Simulation summary

r2SCAN+U gives the (001) surface of SrNi2(PO4)2 (P-1) (ending in Sr over 2 O) a moment within spheres of topmost atoms (Ni) of 1.69 μB.
DFT-r2SCAN predicts that the (100) RbAlF4 surface (#127) (terminated by F over RbAlF2, from the bulk band edges) has an ionization energy of 8.33 eV.
DFT-r2SCAN predicts that the (101) Ir2Si surface (#62) (terminated by Ir over Si) has a work function of 5.03 eV.
DFT-r2SCAN gives the (001) Co2ZnGa surface (#139) (terminated by ZnGa over 2 Co) a work function of 3.39 eV.
DFT-HSE06 gives the (11-1) Rb2C6O4Br2·2H2O surface (#14) (terminated by Br (out of BrH) over a half-occupied layer of Rb2O2, H (out of BrH) and OH, from the bulk band edges) an ionization energy of 5.43 eV.
r2SCAN with HSE06 band edges gives Mo on Sb's site in BaSb2O6 (P-31m) (in the growth that favours it most) a formation energy with Fermi level at valence band top (charge +1) of -1.92 eV, a formation energy with Fermi level at valence band top (charge 0) of 1.13 eV and a formation energy with Fermi level at valence band top (charge -1) of 6.10 eV.
r2SCAN with HSE06 band edges predicts that a N(i) center in Ca(SCN)2 (#15) has a transition level above valence band (+1/0) of 1.21 eV, a transition level below conduction band (+1/0) of 3.39 eV, a transition level above valence band (0/-1) of 2.29 eV, a transition level below conduction band (0/-1) of 2.30 eV, a transition level above valence band (-1/-2) of 2.55 eV and a transition level below conduction band (-1/-2) of 2.04 eV.
r2SCAN with HSE06 band edges predicts that a N(i) center in Mg4P6N12S (#217) has a unpaired electrons (charge +1) of 2, a unpaired electrons (charge 0) of 1, a unpaired electrons (charge -1) of 0.00 and a unpaired electrons (charge -3) of 0.00.
DFT-HSE06 gives the (110) CoCrO4 surface (#63) (terminated by O over Cr and 2 O, from the bulk band edges) an ionization energy of 9.17 eV.
DFT-HSE06 predicts that a Cl(O) center in TiSn3O8 (#71) (Wyckoff site 8m, x = 0.24, y = 0, z = 0.19) (remark: further charges may be stable) has an emission width at 300 K (hole capture at charge 0) of 0.66 eV.
DFT-r2SCAN gives a single Bi ↔ Rh site swap in perovskite BiRhO3 (charge: 0) an energy to exchange two nearby atoms of 2.49 eV.
r2SCAN+rVV10 with HSE06 band edges predicts that a V(Sb) center in SrCaMgSbAs (#36) (at the chemical potential limit most favorable to the defect) has a formation energy with Fermi level at valence band top (charge +2) of 0.27 eV, a formation energy with Fermi level at valence band top (charge +1) of 0.72 eV, a formation energy with Fermi level at valence band top (charge 0) of 2.13 eV and a formation energy with Fermi level at valence band top (charge -1) of 4.00 eV.
r2SCAN+rVV10 with HSE06 band edges gives a V(Sb) center in anti-K2NiF4-type Ca4Sb2O (at the chemical potential limit most favorable to the defect) (remark: further charges may be stable) a formation energy with Fermi level at valence band top (charge +3) of -0.75 eV, a formation energy with Fermi level at valence band top (charge +2) of -0.93 eV, a formation energy with Fermi level at valence band top (charge +1) of -0.34 eV and a formation energy with Fermi level at valence band top (charge 0) of 1.19 eV.
DFT-r2SCAN predicts that the (010) BaBOF3 surface (#14) (terminated by F over B, from the bulk band edges) has an ionization energy of 10.11 eV.
r2SCAN+rVV10 with HSE06 band edges predicts that an Al(Sn) center in Ag2ZnSnTe4 (#82) has a transition level above valence band (0/-1) of 0.04 eV and a transition level below conduction band (0/-1) of 0.84 eV.
r2SCAN with HSE06 band edges predicts that Sb vacancy in CoSbS (Pbca) (in the growth that favours it most) (remark: further charges may be stable) has a formation energy with Fermi level at valence band top (charge +1) of 2.03 eV, a formation energy with Fermi level at valence band top (charge 0) of 2.28 eV, a formation energy with Fermi level at valence band top (charge -1) of 2.37 eV and a formation energy with Fermi level at valence band top (charge -2) of 2.90 eV.
DFT-r2SCAN gives the (100) Ti4NbBi4 surface (#87) (terminated by Bi over Ti) a surface energy of 0.55 J/m2.
r2SCAN+rVV10 predicts that the (11-1) SnC2O4 surface (#15) (terminated by SnO over O) has an outer atoms move out from slab middle (Sn) of -0.03 Å and an outer atoms move out from slab middle (O) of 0.03 Å.
r2SCAN with HSE06 band edges predicts that a F(O) center in huntite-type HoAl3(BO3)4 (9e Wyckoff site, (x, y, z) = (0.85, 0, 0.5)) has a zero phonon line (hole capture at charge 0) of 5.72 eV, a relaxation energy (hole capture at charge 0) of 2.76 eV, a mean phonon energy (hole capture at charge 0) of 80 meV, a lower bound on the Huang Rhys factor (hole capture at charge 0) of 34.3, a classical barrier to nonradiative capture (hole capture at charge 0) of 0.80 eV and an emission peak if radiative (hole capture at charge 0) of 2.97 eV.
DFT-HSE06 predicts that CrSe2 (#160) has a calculated layer band gap of 0.56 eV.
r2SCAN+U gives the (010) surface of ZnMnSiO4 (Cmcm) (ending in half a plane of O over Zn) a tensile surface stress averaged over directions of 1.7 N/m.
DFT-r2SCAN gives a V(As)⁰ center in Si2BAs (#122) (As-rich conditions) a unrelaxed formation energy of 3.74 eV.
DFT-r2SCAN gives Y3CuGeS7 (#173) an energy above hull of 0.0 meV/atom, a cohesive energy of 5.08 eV/atom and a density of 4.24 g/cm³. Experimentally, it has a density of 4.314 g/cm³ (hexagonal, calculated from lattice parameters, X-ray diffraction).
DFT-r2SCAN predicts that the (210) cubic LaAlO3 surface (terminated by a half-occupied layer of LaO over AlO2, from the bulk band edges) has an electron affinity of 1.52 eV.
DFT-r2SCAN predicts that the (100) RbK2PdF5 surface (#127) (terminated by K over 2 F) has a surface energy of 0.36 J/m2.
DFT-r2SCAN predicts that the (110) surface of Heusler Cu2HfAl (Fm-3m) (ending in Cu2HfAl over Cu2HfAl) has a work function of 4.51 eV.
DFT-r2SCAN gives the (110) Ag2Ga2Se3S surface (#5) (terminated by Se over Ga and Se, from the bulk band edges) an electron affinity of 4.73 eV.
DFT-r2SCAN gives the (01-12) rhombohedral Ni3S2 surface (terminated by Ni over 2 S and, on the other side, terminated by Ni over Ni and 2 S) a mean surface energy of 1.09 J/m² and a mean tensile surface stress averaged over directions of 0.7 N/m.
PBE0 predicts that the Hf(In)–Sn(In) complex in cubic In2O3 has a binding energy (positive if they attract) (Hf_In(+1) + Sn_In(+1) → Hf_In–Sn_In(+2)) of -0.32 eV.
r2SCAN+rVV10 with HSE06 band edges predicts that a Cl(Te) center in ZnTe (at the chemical potential limit most favorable to the defect) (remark: further charges may be stable) has a formation energy with Fermi level at valence band top (charge +1) of 0.00 eV, a formation energy with Fermi level at valence band top (charge 0) of 2.14 eV and a formation energy with Fermi level at valence band top (charge -1) of 3.34 eV.
DFT-HSE06 predicts that a V(Bi) center in BiScS3 (#11) has a transition level above valence band (+1/-1) of 0.79 eV, a transition level below conduction band (+1/-1) of 1.02 eV, a transition level above valence band (-1/-3) of 1.03 eV and a transition level below conduction band (-1/-3) of 0.78 eV.
r2SCAN+rVV10 predicts that the (110) Rb2LiDyBr6 surface (#225) (terminated by a half-occupied layer of Br over Rb2LiDyBr2) (remark: 4f levels left out) has a filled surface states above valence top of 0.43 eV and a tensile surface stress averaged over directions of 0.0 N/m.